DFT results

crystal; symmetry; system; theory; remark; computed energy band gap [eV]; experiment
AlBi₂Se₄; Pbam; -; SG4; -; 0.00; -
TiMoAl2; Imm2; (010) surface, 8.4 Å film; optB88-vdW; -; 0.00; -
Ba₂MgBi₂(110); Cmc2₁; d_slab = 14.4 Å; hybrid DFT (HSE06); -; 0.95; -
AgSnBi; I4mm; (100) surface, 6.7 Å film; hybrid DFT (HSE06); -; 0.00; -
Fe9Al7In5; P1; -; HSE03; -; 0.00; -
BaMgGa₃(100); I-4m2; d_slab = 11.3 Å; DFT (r2SCAN); -; 0.00; -
TaWC₂; -; (11-20)-cut slab, thickness ≈ 7 Å, Mo substituted for the outermost Ta; HISS; -; 0.00; -
MgHgZn₂Se₄; I-42m; -; evGW0@r2SCAN; -; 2.13; -
pentavanadium trisilicide; I4/mcm; -; hybrid DFT (HSE06); -; 0.00; band gap 0 eV (metallic, no gap)
LaNi₃Si₂; P6₃/mmc; -; DFT (PBEsol); -; 0.00; -
Co₂ZnSi(110); P4/mmm; d_slab = 3.8 Å; r2SCAN+rVV10; -; 0.00; -
Ti₃MoIr₂(010); Cmmm; d_slab = 13.1 Å; DFT (PBEsol); -; 0.00; -
Zr2AuC; Cmcm; (001) surface, 7.0 Å film; r2SCAN+SOC; -; 0.00; -
V4N3; I4/mmm; (100) surface, 10.1 Å film; hybrid DFT (HSE06); -; 0.00; -
ZrFeSb; P63mc; -; hybrid DFT (HSE06); -; 0.00; -
NaRaIrH₆(110); F-43m; d_slab = 5.6 Å; hybrid DFT (HSE06); -; 4.16; -
ScNiCu(100); Cmcm; d_slab = 3.9 Å; hybrid DFT (HSE06); -; 0.00; -
Cu₄C₄N₄Se₃S; R3m; -; GW (G0W0@PBEsol); -; 2.84; -
CaRu₂SO₅; Cm; -; hybrid DFT (HSE06); -; 0.00; -
Ca₂MgS₃(001); Immm; d_slab = 11.6 Å; hybrid DFT (HSE06); -; 3.32; -
Cs3Ag3P2; R-3m; -; DFT (r2SCAN); -; 1.77; -
Rb4Hg2O; C2/m; -; vdW-DF3-opt2; -; 0.00; -
Ti₃TaMn₂; P4/mmm; -; hybrid DFT (HSE06); -; 0.00; -
Cu₂ZrF₈(101); I422; d_slab = 14.1 Å; DFT (r2SCAN); doubtful: two programs disagree under PBEsol; 1.54; -